When trigonal TiVHf2S8 [P-3m1, trigonal] is calculated with DFT (LDA), the magnetic moment per atom is 0.1 Bohr magnetons per atom.
When orthorhombic YMnFeSi2 [F222, orthorhombic] (under 6 GPa pressure) is calculated with SOGGA, the magnetic moment per atom is 0.5 Bohr magnetons per atom.
When tetragonal TaMnAl2 [P4/mmm, tetragonal] (at the lattice parameters of VMnAl2) is calculated with DFT (LDA), the magnetic moment per atom is 0.4 Bohr magnetons per atom.
When tetragonal V4WIn3 [P4/mmm, tetragonal] is calculated with DFT-PBEsol, the magnetic moment per atom is 0.1 Bohr magnetons per atom.